Computed values

ordered LaIn2.5Ga0.5 (space group Amm2, #38)
functional: r2SCAN meta-GGA
ΔE_f: -0.6 eV/atom

ordered Hf0.5Zr0.5Pd (space group Pmc21, #26)
functional: r2SCAN meta-GGA
hafnium 5d occupation number per atom: 2.9
normalized first moment of the occupied Hf 5d projected density of states about E_F: -2.49 eV
zirconium 4d occupation number per atom: 2.9
normalized first moment of the occupied Zr 4d projected density of states about E_F: -2.39 eV
palladium 4d occupation number per atom: 9.1
normalized first moment of the occupied Pd 4d projected density of states about E_F: -4.14 eV